Formula  Space group  Functional  Result  expt.
zinc blende CdSe  -  DFT-PBE  shear modulus (Hill average) 15.15 GPa; Young's modulus (Hill average) 40.84 GPa; elastic constant C11 56.62 GPa; elastic constant C12 39.05 GPa; elastic constant C44 21.81 GPa  CdSe (F-43m): Young's modulus 53 GPa (film, on GaSb (211)B substrate, nanoindentation); CdSe (P63mc): shear modulus 15.3 GPa
CdCuO2  No. 156  MACE-MPA-0 (machine-learned potential)  shear modulus (Hill average) 14.64 GPa; Young's modulus (Hill average) 41.80 GPa; elastic constant C11 120.2 GPa; elastic constant C12 89.84 GPa; elastic constant C13 75.04 GPa; elastic constant C33 150.1 GPa  -